r²SCAN on HSE06 geometries gives iridium incorporated on the germanium sublattice in tetragonal GeO2 (charge +1, spin 1, about D2h symmetry, nucleus: O with 2 Ge at 1.89 to 1.95 Å and 1 Ir at 1.93 Å, 1.93 Å from the atom with the most spin, mean of 4 alike) an eQV_zz/h at the ¹⁷O nucleus of 5.77 MHz and a spin-up minus spin-down electron count in the atom's Voronoi cell of 0.138 electrons.
HSE06 (partly with r²SCAN force constants) + T-matrix and Boltzmann transport predicts that copper incorporated on the boron sublattice in c-BN (q = -1, 1 unpaired spin, defect density 1e20 cm⁻³, without phonon-carrier scattering) (remark: the same calculation in r2SCAN missed its lab check on dopants that give free carriers; leaves out scattering by the defect's spin or reorientation; rough, as its electronic state depends on the k-points; the force constants are rough) has a κ_L (300 K, defect mass perturbation only) of 392 W m⁻¹ K⁻¹.
RPBE//rev-vdW-DF2 predicts that c-[CH2CHCHCHCHCHCHCH]* + O* → c-[CCHCH2CHCHCHCHCH]* + OH* on Rh(100) has a ΔE‡ from the separately adsorbed reactants of 1.08 eV.
r²SCAN+rVV10 gives the band of the symmetric N-H stretch of NH2 bonded to Si (one mode per cell) at the reacting site before the step N-HfCl3* + N2H4 → N-HfCl2(NHNH2)* + HCl (earlier: HfCl4 binds at N-H and loses Cl as HCl) on β-Si3N4(0001) (NH2: 6.0 nm⁻², NH: 6.0 nm⁻²) (1.5 nm² supercell) a bond length averaged over the stretching bonds of 1.008 Å and a longitudinal interatomic force constant (Cartesian IFC) of the bond of 43.0 eV/Å².
HISS gives a vacancy of Al in zinc-blende AlAs [F-43m] (net spin 2 μB at charge -1 and 1 μB at charge -2) (remark: the spin is unsure; such values missed their lab check) a vertical transition energy for radiative electron capture, initial charge state -1 of 0.70 eV, a vertical optical ionization energy, electron to the conduction band, initial charge state -2 of 1.42 eV, a vertical emission energy for radiative hole capture at charge state -2 of 0.96 eV and an E_abs for hole photoemission to the valence band from q = -1 (vertical) of 1.68 eV.
rev-vdW-DF2 gives an ordered monolayer of the carboxylic acid C7H5F9O2 (R-COOH → RCOO* + H*, R = 1H,1H,2H,2H-perfluorohexyl, H* on a surface anion) on adsorbate-free α-Al2O3(0001) (molecules packed at 2.04 per nm², 2 to a cell) (remark: includes a rearrangement of the surface; a surface atom has sunk, which raises the work function, and another form may be as low) a number of gauche torsions along the tails, N_g of 1 per cell, an avg. no. of bonds to substrate of 2 per molecule, an average adsorbate–substrate bond length d(O–Al) of 1.89 Å and a d(F_mol–Al_surf) of 2.05 Å.
r2SCAN gives an In atom (bonded to 5 O; 2.80 Å from the defect) at an O vacancy with one H 3.6 Å away (charge -1; as H on metal; the missing O was bonded to 2 In and 1 Ga; the metals nearest to the vacant site are Zn at 1.5 Å, In at 1.9 Å, Zn at 2.1 Å, Zn at 2.6 Å and Ga at 3.0 Å) in melt-quenched amorphous InGaZnO4 (quench rate 270 K/ps) (remark: such values missed their lab check, which had only other elements; a learned potential made the glass; metals trap two of the electrons, and in HSE06 such forms are almost never as stable as charge +1; includes a lasting rearrangement of the glass) a QCC C_Q for In-115 of 186 MHz and a quadrupole asymmetry parameter η of 0.31.
HSE06 predicts that Mo migration by the interstitial mechanism in zinc-blende GaAs [F-43m] (path: the lowest for long-range travel, charge 0) (remark: a change of spin could lower the barrier; the same calculation in r2SCAN missed its lab check) has an activation volume for migration (positive when the barrier increases with pressure) of 19.6 Å³, a strain derivative of the migration barrier for biaxial strain in the (001) plane (tensile positive), minimum over orientations of -118 meV/%, a highest slope of migration energy vs. tensile biaxial strain in the (001) plane among hop orientations of -67 meV/%, a (∂E_m/∂ε)_min over orientations, uniaxial stress along [110], tension positive of -73 meV/% and a (∂E_m/∂ε)_max over orientations, uniaxial stress along [110], tension positive of -7 meV/%.
PBEsol + Landauer transport gives H at the Σ9 (114)[1-10] symmetric tilt grain boundary in bcc W (interstitial, 4.69 solute atoms per nm²) (remark: the same calculation in r2SCAN missed its lab check on pure metals' clean boundaries; the functionals differ widely on the added resistance; may not be converged) an additional specific resistance due to the solute of 0.050 fΩ m², a Sharvin-corrected specific resistance of 1.27 fΩ m², a mean electron reflection probability of 54.7 % and a specific Landauer conductance (per unit area) of 0.4308 ×10¹⁵ S/m².
ωB97M-V//ωB97X-D3(BJ) gives the gas-phase protolysis SiH(N(CH3)2)3 + HI → SiHI(N(CH3)2)2 + HN(CH3)2 a ratio of the Eckart tunneling-corrected to the uncorrected rate constant for the highest TS at 100 °C of 1, a ratio of the Eckart tunneling-corrected to the uncorrected rate constant for the highest TS at 200 °C of 1, a ratio of the Eckart tunneling-corrected to the uncorrected rate constant for the highest TS at 300 °C of 1 and a ratio of the Eckart tunneling-corrected to the uncorrected rate constant for the highest TS at 400 °C of 1.
HSE06 on r²SCAN geometries gives an O atom (bonded to 2 Ga and 2 Zn; 3.94 Å from the defect) at an O vacancy holding one H (charge -1; as H on metal; the missing O was bonded to 3 Ga; nearest metals Ga at 1.5 Å, Ga at 2.0 Å, Zn at 2.7 Å, Ga at 2.8 Å and Zn at 3.4 Å) in amorphous Ga-Zn-O with Ga:Zn = 2:1 (remark: such values missed their lab check; a learned potential made the glass; metals trap two of the electrons) a C_Q (e²qQ/h) of ¹⁷O of -3.67 MHz.
PBEsol predicts that diffusion of interstitial manganese in rhombohedral LaAlO3 [R-3c] (path: the lowest for long-range travel, charge +2) (remark: rough, as the host's stress is far from linear; a rival form or path lies close; the supercell may bias an open shell's anisotropy; not checked against measurements) has a lowest principal value of the migration dipole tensor, P_saddle − ⟨P_ground⟩ with the ground state averaged over its orientations (positive when it dilates the lattice) of -7.5 eV, a second-largest eigenvalue of the migration dipole tensor P_sad − ⟨P_gs⟩, ground state averaged over its orientations, positive sign for dilation of -4.7 eV and a highest principal value of the activation elastic dipole tensor (saddle point minus orientation-averaged ground state, positive for expansion) of 20.3 eV.
HSE06 on r²SCAN geometries gives a Zn atom (bonded to 5 O; 3.46 Å from the defect) at interstitial H (charge -1; as a hydroxyl; nearest metals Ga at 2.4 Å, In at 2.5 Å, Ga at 2.5 Å, Zn at 2.6 Å and Zn at 2.6 Å) in a-In–Ga–Zn–O with cation ratio In:Ga:Zn = 5:1:6 (remark: such values missed their lab check; a learned potential made the glass; it may ionize in a larger cell; metals trap two of the electrons, and in HSE06 such forms are almost never as stable as charge +1; includes a lasting rearrangement of the glass) a ⁶⁷Zn NMR quadrupolar coupling parameter C_Q of -27.3 MHz.
TASK gives H_i near the SiO2/Al0.25Ga0.75N interface, both polar faces of Al0.25Ga0.75N (3.6 Å from interface 2 into the amorphous SiO2 layer, N-polar Al0.25Ga0.75N(000-1) in contact with a-SiO2, +1 charge state bonded to 1 O, -1 charge state bonded to 1 Ga) (remark: one site in one model; shallow levels aren't counted; includes a wider rearrangement of the stack) a stable charge state at the VBM of Al0.25Ga0.75N of 1 e and a thermodynamically stable charge state at E_F = E_CBM in Al0.25Ga0.75N of -1 e.
r2SCAN predicts that diffusion of interstitial oxygen in NbSi2 [P6222] (remark: not checked against measurements; reaching this path from the most stable site may cost more) has a classical energy barrier to three-dimensional migration (no ZPE) of 0.87 eV and a zero-point-corrected energy barrier to three-dimensional migration of 0.85 eV.
binary-encounter-Bethe (BEB) theory on G0W0 levels//ωB97X-D3(BJ) predicts that gaseous RuCl2Br (name: bromodichlororuthenium) (remark: not checked against measurements) has a total electron impact ionisation cross-section at 70 eV of 16.3 Å², a total electron impact ionisation cross-section at 100 eV of 15.7 Å², a total electron impact ionisation cross-section at 200 eV of 12.2 Å², a total electron impact ionisation cross-section at 500 eV of 7.09 Å² and a total electron impact ionisation cross-section at 1000 eV of 4.28 Å².
PBE0-D3(BJ)/SMD//B3LYP-D4 gives the Si–N bond-breaking reaction of Si(NHSiH3)2(NH2)-NH2 (a cluster representing silicon nitride) with F⁻ and NH4⁺ in water (3 more waters included explicitly, 1 mol dm⁻³ etchant with its components already associated, proceeds associatively) (remark: this method missed its lab check; ωB97M-V's Si-N barriers are far below those from measured etch rates) an effective activation Gibbs energy at 25 °C (maximum rise above the lowest preceding minimum, reactants included) of 45.8 kJ/mol and a log₁₀(k_TST/s⁻¹) per bond (25 °C, [preassociated etchant] = 1 M) of 4.8.
TASK predicts that a Ge vacancy near the interface of HfO2/SiO2 on Si0.5Ge0.5(001) pseudomorphically strained to Si (depth 1.7 Å into Si0.5Ge0.5 from interface 1 (top Si0.5Ge0.5(001)/SiO2 interface), bonded to 4 Si) (remark: one site in one model; a nearby site is lower; a lower state of another sort isn't counted; includes a wider rearrangement of the stack; not converged with the cell's size; the same calculation in HSE06 missed its lab check) has an effective correlation energy U for defect charge q = -1 of 0.56 eV.
r2SCAN gives a Zn atom (neighbours O at 1.88, 1.98 and 2.27 Å; nearest metal Zn at 2.66 Å; 2.97 Å from the defect) with the most spin in its sphere at an O vacancy holding one H (charge 0; as H on metal; the missing O was bonded to 1 Ga and 3 Zn; nearest metals Zn at 1.9 Å, Zn at 2.1 Å, Ga at 2.1 Å, Zn at 3.0 Å and Ga at 3.3 Å) in amorphous Ga-Zn-O with Ga:Zn = 1:1 (remark: not checked against measurements; a learned potential made the glass; the structure isn't a minimum in HSE06; it may ionize in a larger cell; the isotropic part lacks core polarization; this form is never the stable one in HSE06) an isotropic part of the ⁶⁷Zn hyperfine interaction of 568 MHz, a smallest-magnitude principal value of the ⁶⁷Zn hyperfine tensor of 561 MHz, a ⁶⁷Zn hyperfine tensor eigenvalue of second-largest magnitude of 561 MHz and a largest-magnitude principal value of the ⁶⁷Zn hyperfine tensor of 584 MHz.
rev-vdW-DF2 predicts that the band of the Si-O stretch of O bonded to Hf and Si (mixed with the symmetric Hf-O stretch of O bonded to Hf and Si; the higher in wavenumber of 2 such; one mode per cell) at the reacting site after the step O-H* + O-HfI3* → (O)2HfI2* + HI (earlier: HfI4 binds at O-H and loses I as HI) on amorphous SiO2 with 4.1 OH/nm² (1.5 nm² supercell) (remark: such values missed their lab check in r2SCAN+rVV10; one small patch, and a learned potential made the glass; the product may have lower forms) has a harmonic frequency of 1032 1/cm.
RPBE ΔSCF on r²SCAN+rVV10 geometries gives a surface Pt atom (bonded to 9 Pt, and to Cl and Hf of the adsorbate; 0.1 Å above the adsorbate-free surface's top heavy atom) beside intact adsorbed HfCl4 on uncovered (111) face of platinum (surface concentration Γ = 0.94 nm⁻²) (remark: its lab check passed, but had no case like this) a Pt 4f7/2 BE (vs. E_F, one-point calibration to experiment) of 70.95 eV and a Pt 4f7/2 BE shift from the substrate signal of -0.12 eV.
rev-vdW-DF2 gives AlH(CH3)/RuAl(100) (Al-terminated) with 3.1 Cp/nm² preadsorbed (1.61 nm² surface supercell) a shortest bond from adsorbate Al to surface Al of 2.57 Å, a minimum bond length from adsorbed-species aluminum to surface ruthenium of 2.61 Å, a minimum bond length from adsorbed-species carbon to surface aluminum of 2.51 Å, a minimum bond length from adsorbed-species hydrogen to surface aluminum of 1.75 Å, an Al–C bond length in the adsorbate of 2.06 Å and a longest carbon-hydrogen bond length in the adsorbate of 1.11 Å.
HSE06 gives Cr on Sn's site in rutile SnO2 [P42/mnm] (charge 0, spin 1, about D2h symmetry, nucleus: O with 3 Sn at 2.05 to 2.07 Å, 3.8 Å from the atom with the most spin, mean of 4 alike) a ¹⁷O isotropic hyperfine coupling constant of -2.14 MHz, an anisotropic part b of the ¹⁷O hyperfine interaction (A∥ = a_iso + 2b) of -0.34 MHz, an eQV_zz/h at the ¹⁷O nucleus of 6.56 MHz, a η of 0.11, a spin-up minus spin-down electron count in the atom's Voronoi cell of 0.004 electrons and a s contribution to the site's PAW-sphere spin magnetisation of 0.001 electrons.
r2SCAN predicts that an O vacancy occupied by a single H atom in amorphous In-Ga-Mg-O (In:Ga:Mg = 1:1:1) (Fermi level at E_c, μ referenced to ½E[O2] and ½E[H2]) (remark: a learned potential made the glass; not checked against measurements) has a site-to-site variation (standard deviation) of ΔH_f for the defect with charge +1 of 0.34 eV.